crystal & case & functional & remark & result \\
\hline
clean Cu(100) & ordered monolayer of the thiol C11H24S (R-SH → RS* + ½ H2, R = undecyl), areal density 5.26 nm⁻², 2-molecule supercell & rev-vdW-DF2 & not checked against measurements; without the metal adatoms that real thiolates bind & reaction energy per molecule (from the uncoated surface and the gas, negative if favourable) -2.28 eV; reaction energy per area (from the uncoated surface and the gas, negative if favourable) -12.0 eV/nm² \\
clean (0001) facet of α-phase Al$_2$O$_3$ & ordered monolayer of the phosphonic acid C11H25O3P (R-PO(OH)2 → RPO3H* + H*, R = undecyl, H* on a surface anion), areal density 3.41 nm⁻², 2-molecule supercell & optB88-vdW on rev-vdW-DF2 geometries & not checked against measurements; protons moved, so the layer isn't quite the equation's product; includes a rearrangement of the surface & reaction energy per molecule (from the uncoated surface and the gas, negative if favourable) -4.87 eV \\